DFT results

- CaSc2O4 (space group #62), under uniaxial strain of +1.5% in the [010] direction: r²SCAN longest distance from Ca to its first shell of neighbours 2.648 Å, mean transverse strain -0.369 %